Simulation summary

Q: What does r2SCAN give for CsPbPd (space group #131)?
A: The ρ is 6.36 g cm⁻³ and the cohesive energy per atom is 2.78 eV per atom.

Q: What does r2SCAN give for La2O9Y4 (space group #12)?
A: The ρ is 5.81 g cm⁻³, the formation energy with respect to competing phases is 33 meV atom⁻¹ and the cohesive energy per atom is 7.10 eV per atom.

Task: estimate the r2SCAN result for Co2InY6 (space group #71).
Answer: ρ 5.47 g cm⁻³, formation energy with respect to competing phases 11 meV atom⁻¹, cohesive energy per atom 4.29 eV per atom and N(EF) 0.67 per eV per atom

Q: What does vdW-DF3-opt2 give for BiBrCaO2 (space group #11)?
A: The ρ is 5.74 g cm⁻³ and the formation energy with respect to competing phases is 16 meV atom⁻¹.

Q: What does r2SCAN give for BeH3Li (space group #2)?
A: The ρ is 0.63 g cm⁻³ and the cohesive energy per atom is 2.73 eV per atom.

Task: estimate the r2SCAN result for YO(OH) (space group P21/m).
Answer: ρ 4.58 g cm⁻³, formation energy with respect to competing phases -25 meV atom⁻¹ and cohesive energy per atom 5.90 eV per atom

Task: estimate the r2SCAN result for O3TiTl2 (space group #62).
Answer: ρ 7.22 g cm⁻³, formation energy with respect to competing phases -49 meV atom⁻¹ and cohesive energy per atom 4.97 eV per atom

Task: estimate the PBE result for B6Li (space group #216).
Answer: ρ 2.24 g cm⁻³, formation energy with respect to competing phases 126 meV atom⁻¹ and cohesive energy per atom 5.63 eV per atom

Task: estimate the r2SCAN result for O5Pa2 (space group #87).
Answer: ρ 9.36 g cm⁻³ and cohesive energy per atom 7.66 eV per atom
In experiments on O5Pa2 (cubic fluorite-related, Fm-3m), the density is 11.14 g/cm³.

Q: What does r2SCAN give for MnO6RhRu (space group #102)?
A: The ρ is 6.54 g cm⁻³, the formation energy with respect to competing phases is 16 meV atom⁻¹, the cohesive energy per atom is 4.94 eV per atom and the N(EF) is 0.18 per eV per atom.

Q: What does r2SCAN give for BaLi2Pb3 (space group #191)?
A: The ρ is 7.51 g cm⁻³, the formation energy with respect to competing phases is 5 meV atom⁻¹, the cohesive energy per atom is 2.78 eV per atom and the N(EF) is 0.35 per eV per atom.

Q: What does r2SCAN give for GeRhTh (space group #63)?
A: The ρ is 10.57 g cm⁻³, the cohesive energy per atom is 6.07 eV per atom and the N(EF) is 0.779 per eV per atom.

Q: What does r2SCAN+U give for FeS2O7 (space group C2)?
A: The ρ is 3.07 g cm⁻³.

Task: estimate the r2SCAN+U result for FeLiMnO3 (space group #9).
Answer: ρ 3.90 g cm⁻³

Task: estimate the r2SCAN+rVV10 result for Pt2ScSn2Ta (space group #122).
Answer: ρ 11.50 g cm⁻³, formation energy with respect to competing phases -112 meV atom⁻¹ and cohesive energy per atom 6.21 eV per atom

Q: What does r2SCAN give for NaSi6 (space group Cmcm)?
A: The ρ is 2.39 g cm⁻³, the formation energy with respect to competing phases is 63 meV atom⁻¹, the cohesive energy per atom is 4.11 eV per atom and the N(EF) is 0.26 per eV per atom.
In the lab, it shows a density of 2.395 g/cm³.